{"compound": "monoclinic SnKFBr₂", "space_group": "No. 11", "system": "free-standing 2D crystal, 1 layer", "method": "vdW-DF2", "ionization potential (IP) [eV]": 6.22}
{"compound": "cubic Zr₃HfN", "space_group": "No. 221", "method": "HSE06 hybrid DFT", "density of states N(E) averaged over approximately EF ± 0.4 eV [states/eV per atom]": 0.697}
{"compound": "orthorhombic Cu₂Au₃Pd₃", "space_group": "No. 71", "method": "HSE12", "density of states N(E) averaged over approximately EF ± 0.2 eV [states/eV per atom]": 0.159}
{"compound": "ZrSn2Se6", "system": "P substituting for Se in a sheet, 1 in 24", "method": "r2SCAN meta-GGA", "lattice parameter along the a axis [angstrom]": 6.697, "vertical height h between the lowest and highest atoms [angstrom]": 3.554, "average distance from the dopant site to its 3 nearest neighbors [angstrom]": 2.617, "relative change in area per atom [%]": 0.608}
{"compound": "monoclinic NiCu₂Co₂", "space_group": "No. 12", "method": "HSE06 hybrid DFT", "remark": "doubtful: it relaxed to a cell whose proportions differ from the given one's by over 8%", "net spin moment [μB/atom]": 0.99}
{"compound": "Hg3Zn5S4Se4", "space_group": "Pm", "system": "neutral Hg-on-Zn antisite (site 2 of 5), 32-atom cell, from the pure elements", "method": "PET-OMAD-S+D3(BJ) (machine-learned potential)", "formation enthalpy [eV]": 1.17}
{"compound": "rhombohedral GaCr₃Zn₂Se₈", "space_group": "No. 166", "system": "neutral vacancy on the Se sublattice (next to 2 Cr, 1 Ga and 1 Zn), 28-atom cell, from the pure elements", "method": "DFT (PBEsol)", "remark": "not the ground state", "formation enthalpy [eV]": 2.80}
{"compound": "(110)-oriented cubic RuNaRb₂F₆ surface", "space_group": "No. 225", "system": "12.0 Å film", "method": "HSE06 hybrid DFT", "computed bandgap energy [eV]": 2.13}
{"compound": "pyrite-type CdSe2", "space_group": "Pa-3", "system": "neutral Se-on-Cd antisite, 24-atom cell, Se-rich", "method": "WC", "remark": "doubtful: it includes the strain energy of another functional's geometry", "formation enthalpy [eV]": 1.63}
{"compound": "tetragonal Sr₄SbP₂", "space_group": "No. 122", "system": "Ge on the Sb site, 1 in 4", "method": "DFT (PBEsol)", "density of states N(E) averaged over approximately EF ± 0.4 eV [states/eV per atom]": 0.704}
{"compound": "tetragonal Ga₃Ni₂Mn", "space_group": "No. 123", "method": "r2SCAN meta-GGA", "cell volume per atom [Å³ per atom]": 12.6}
{"compound": "CaTi2Ir3", "space_group": "P4/mmm", "system": "neutral Ca vacancy, 54-atom cell", "method": "HISS", "density of states N(E) averaged over approximately EF ± 0.4 eV [states/eV per atom]": 0.348}
{"compound": "monoclinic Nb₂Zr₄C₃N₃", "space_group": "No. 12", "system": "W on the Zr site, 1 in 12", "method": "r2SCAN meta-GGA", "substitution energy [eV]": 3.37}
{"compound": "SrGd2Al2O7", "space_group": "I4/mmm", "system": "neutral Sr vacancy, 48-atom cell", "method": "DFT (PBEsol)", "total magnetization of the cell [μ_B]": 54, "maximum site-projected spin moment [μ_B]": 6.845}
{"compound": "PbSe2", "space_group": "I4/mcm", "system": "Hf substituting for Pb, 1 in 8", "method": "SCAN+rVV10", "computed largest energy gap near the Fermi level [eV]": 0.233, "computed energy separation between the highest filled and lowest empty states [eV]": 0.000}
{"compound": "tetragonal Cu₂Ag", "space_group": "No. 139", "method": "rev-vdW-DF2", "remark": "doubtful: it includes the strain energy of another functional's geometry", "formation enthalpy [eV per atom]": 0.09}
{"compound": "tetragonal InSc₂Mg", "space_group": "No. 123", "system": "Hg on the In site, 1 in 8", "method": "r2SCAN meta-GGA", "lattice parameter along the a axis [angstrom]": 4.581, "unit cell dimension c [angstrom]": 4.255, "average distance from the dopant site to its 12 nearest neighbors [angstrom]": 3.142, "relative change in mean atomic volume [%]": -0.529}
{"compound": "tetragonal GaReSi", "space_group": "No. 129", "method": "PET-OMat-S (machine-learned potential)", "cell volume per atom [Å³ per atom]": 14.0}
{"compound": "β-ZnP₂", "space_group": "No. 14", "system": "Bi on the P site (site 1 of 4), 1 in 32", "method": "HSE06 hybrid DFT", "remark": "doubtful: the cell isn't fully relaxed", "computed largest energy gap near the Fermi level [eV]": 1.053, "computed energy separation between the highest filled and lowest empty states [eV]": 1.053, "observed": "undoped ZnP2 (black modification (type 2), P21/c): band gap = 1.6 eV (single crystal, 2 K, from D exciton series, E perpendicular to c)"}
{"compound": "SrPdSn", "space_group": "P-62m", "method": "DFT (PBEsol)", "formation enthalpy [eV per atom]": -0.75}
{"compound": "tetragonal PtCo", "space_group": "No. 129", "method": "DFT-LDA", "net spin moment [μB/atom]": 1.02, "observed": "PtCo (L1_0, P4/mmm): saturation moment per atom = 0.95 μB (sample only partially ordered, neutron diffraction)"}
{"compound": "tetragonal Zn₂Sr₃Ba", "space_group": "No. 99", "system": "Zr on the Sr site (13-fold site), 1 in 12", "method": "r2SCAN+SOC", "substitution energy [eV]": 1.21}
{"compound": "triclinic Bi₃SbGe₂O₁₀", "space_group": "No. 1", "method": "MACE-MPA-0+D3(BJ) (machine-learned potential)", "shear modulus (VRH average) [GPa]": 40.24, "isotropic Young's modulus in the Voigt–Reuss–Hill (VRH) scheme [GPa]": 99.40, "highest zone-center phonon frequency of the computed cell [cm^-1]": 762.1, "enthalpy of mixing ΔH_mix from the Cmc21 end members Bi₂GeO₅ and Sb₂GeO₅ [meV/atom]": -3.895, "ν (Hill average)": 0.235, "polycrystalline P-wave velocity [km/s]": 3.943}
{"compound": "Fe4Pt3Ni7", "space_group": "P4/mmm", "method": "v2-sregTM", "density of states N(E) averaged over approximately EF ± 0.4 eV [states/eV per atom]": 0.948, "spin polarization near EF [%]": -52.15, "maximum site-projected spin moment [μ_B]": 2.769}